Simulation summary

Ba4O12Ti3Zr [Im-3m] / PBEsol (remark: doubtful: the cell and its end members may not have kept one structure) / mixing energy relative to BaTiO3 and BaZrO3 in the Pm-3m structure 6.276 meV atom⁻¹
CaGeLi2O4 [I-42m], (100) surface plane, 5.1 Å film / HSE06@PBE / calculated bandgap 5.2 eV
ordered Zr0.5Ti0.5N [R-3m], (11-20) surface plane, 6.2 Å film / LDA (remark: doubtful) / density of states N(E) averaged over approximately EF ± 0.2 eV 0.506 states/eV per atom
AlCV2 MAX phase [P63/mmc] / r²SCAN / density of states N(E) averaged over approximately EF ± 0.4 eV 0.531 states/eV per atom
AlAsGaP [Pm] / GFN1-xTB (tight binding) / shear modulus (VRH average) 33.51 GPa / E_VRH 85.64 GPa / mixing energy relative to Al2PAs and Ga2PAs in the Pmn21 structure -38.61 meV atom⁻¹ / Voigt-Reuss-Hill Poisson ratio ν_VRH 0.278 / calculated Vickers hardness (empirical relation) 5.060 GPa / polycrystalline longitudinal elastic wave velocity vl 5.365 km/s
ordered Sn0.5Ge0.5O2 [Cmmm] / PET-OMat-S+D3(BJ) (machine-learned potential) / V/N 11 Å³/atom
Si, (111) surface plane, 15.7 Å film, hydrogen-capped / WC / calculated minimum direct band gap 1.541 eV [lab value: bulk Si (diamond, Fd-3m): smallest direct gap 3.4 eV (approximate)]
CuO3Sr2 [Immm], (100) surface plane, 7.1 Å film / PBE / density of states N(E) averaged over approximately EF ± 0.2 eV 0.254 states/eV per atom